Hf15MoGe16 (hafnium molybdenum germanide) (Cm) by r2SCAN -> crystal density 11.35 g/cm3, energy above the lowest-energy combination of other phases 54 meV per atom, cohesive energy E_c 5.72 eV/atom, DOS at the Fermi level 0.31 per eV per atom
Na2TiO3 (Cmc21) by r2SCAN -> crystal density 2.73 g/cm3, cohesive energy E_c 5.19 eV/atom; vs experiment: Na2TiO3 (phase not stated): density 3.19 g/cm³
Fe7PtZr8F48 (iron platinum zirconium fluoride) (C2/m) by r2SCAN+U -> crystal density 3.61 g/cm3
BaPbHf2O6 (barium lead hafnium oxide) (R3) by r2SCAN -> crystal density 9.18 g/cm3, energy above the lowest-energy combination of other phases 14 meV per atom, cohesive energy E_c 6.68 eV/atom
Ba2SrLaRu2Nb2O12 (P4_2/nnm) by r2SCAN -> crystal density 6.89 g/cm3, energy above the lowest-energy combination of other phases 57 meV per atom, cohesive energy E_c 6.21 eV/atom, DOS at the Fermi level 0.28 per eV per atom
BaSr4O5 (R-3m) by r2SCAN -> crystal density 5.27 g/cm3, energy above the lowest-energy combination of other phases 58 meV per atom, cohesive energy E_c 5.22 eV/atom
GaAlSiS4 (I-4) by r2SCAN -> crystal density 2.45 g/cm3, energy above the lowest-energy combination of other phases 167 meV per atom, cohesive energy E_c 4.02 eV/atom
Sr2AgGe3(PO4)6 (P1) by r2SCANh -> crystal density 4.07 g/cm3, energy above the lowest-energy combination of other phases 36 meV per atom
K4SnO (potassium tin oxide) (F-43m) by r2SCAN -> crystal density 2.34 g/cm3, energy above the lowest-energy combination of other phases 113 meV per atom, cohesive energy E_c 2.21 eV/atom, DOS at the Fermi level 0.38 per eV per atom
Pt8Ag14F (R-3m) by r2SCAN -> crystal density 13.99 g/cm3, energy above the lowest-energy combination of other phases 10 meV per atom, cohesive energy E_c 3.92 eV/atom, DOS at the Fermi level 0.34 per eV per atom
Dy4OsIn (F-43m) by r2SCAN -> crystal density 10.13 g/cm3, DOS at the Fermi level 0.75 per eV per atom
Ba35GdGe16O4 (P4/m) by r2SCAN -> crystal density 5.11 g/cm3, energy above the lowest-energy combination of other phases 45 meV per atom, cohesive energy E_c 3.58 eV/atom
ScTi2VO6 (scandium titanium vanadium oxide) (R-3) by r2SCAN -> crystal density 4.46 g/cm3, cohesive energy E_c 6.74 eV/atom
BiScO3 (bismuth scandium oxide) (Pnma) by r2SCAN -> crystal density 7.32 g/cm3, cohesive energy E_c 5.51 eV/atom
Hg2Zn2Se3S (Pc) by r2SCAN+rVV10 -> crystal density 6.76 g/cm3, energy above the lowest-energy combination of other phases 44 meV per atom, cohesive energy E_c 2.54 eV/atom
BaZrTiTaN4 (R3m) by r2SCAN -> crystal density 8.41 g/cm3, cohesive energy E_c 6.38 eV/atom, DOS at the Fermi level 0.331 per eV per atom